| compound | symmetry | method | unscreened Drude plasma frequency ħω_p [eV] | smallest principal value of unscreened ħω_p [eV] | lowest plasmon frequency [eV] | solar absorptance α_s (opaque) [%] | luminous transmittance T_lum for a 10 nm thin film [%] | width of the hyperbolic frequency range [eV] |
|---|---|---|---|---|---|---|---|---|
| AuRuV | P4/nmm | r2SCAN | 4.68 | 3.20 | 11.30 | 34 | 11 | 0.00 |